First-principles data

Formula & Symmetry & Functional & Shear modulus [GPa] & Young's modulus [GPa] \\
\hline
cubic ordered Cd$_{0.75}$Zn$_{0.25}$Se & P$\bar{4}$3m & r2SCAN & 18 & 48 \\
rhombohedral AlSiS & R$\bar{3}$m & r2SCAN+D4 & 26 & 64 \\
monoclinic Fe$_7$GaTe$_8$ (iron gallium telluride) & C2 & r2SCAN & 10 & 25 \\
Ba2ZnAs2 & Ibam & r2SCAN & 22 & 55 \\
GeSbTe & P-3m1 & r2SCAN+rVV10 & 22 & 54 \\
MgPo2 & Pnnm & r2SCAN & 15 & 38 \\
orthorhombic BaZnSiS$_4$ & Ama2 & r2SCAN+rVV10 & 21 & 53 \\
monoclinic Rb$_6$Sn$_2$O$_7$ (rubidium tin oxide) & P2$_1$ & r2SCAN & 13 & 34 \\